DFT results

According to DD-PBE0 on HSE06 geometries, zirconium-site aluminum neighboring zirconium-site aluminum (AlZr–AlZr) in monoclinic ZrO2 (charge -1, spin 1/2, about C1 symmetry, nucleus: Al with 6 O at 1.88 to 2.01 Å, part of the defect, 1.92 Å from the atom with the most spin) (remark: this charge is never the stable one) has an e²qQ/h of ²⁷Al of 3.50 MHz and a net unpaired spin inside the atomic Voronoi polyhedron of -0.007 electrons.
According to RPBE//r²SCAN+rVV10, the reaction O-H* + TiCl4 → O-TiCl3* + HCl (first ligand exchange) on TiN(111), with a full layer of O in the places of the next N, and H on one O in three (0.93 nm² cell) (remark: r2SCAN+rVV10 missed its lab check on barriers; a structure isn't fully relaxed) has a transition-state energy relative to the adsorbed state of 0.37 eV, an E_TS relative to separated reactants of 0.97 eV, a ΔE‡_rev (adsorbed products) of 0.50 eV and an effective energy barrier including the desorption step (largest climb from any state to any later state) of 0.97 eV.
At the HSE06 on r²SCAN geometries level, a Ga atom (bonded to 5 O; 2.94 Å from the defect) at interstitial H (charge -1; as H on metal; nearest metals In at 1.9 Å, In at 2.2 Å, In at 2.7 Å, In at 2.8 Å and Ga at 2.9 Å) in non-crystalline In–Ga–Zn oxide with [In]:[Ga]:[Zn] = 3:2:1 (remark: such values missed their lab check; a learned potential made the glass; usually not the lowest form at this charge) shows a NQCC C_Q for Ga-71 of 15.0 MHz.
At the rev-vdW-DF2 level, an ordered monolayer of the amine C4H11N (R-NH2 → RNH2*, R = butyl) on bare wurtzite ZnO(10-10) (2.98 molecules per nm², 1 per cell) shows a N_gauche in the tails of 0 per cell, a number of adsorbate–surface bonds averaged over the molecules of 1 per molecule and a bond length between the molecule's anchoring N atom and the substrate Zn of 2.07 Å.